Computed values

Crystal	Symmetry	Case	Method	DOS within ~0.4 eV of EF [states/eV per atom]
rock-salt columbium carbide	-	-	rMGGAC	0.346
Au3Ag2Sn2	C2/m, monoclinic	substitutional indium impurity at the silver site, 1 out of 8	PBEsol	0.313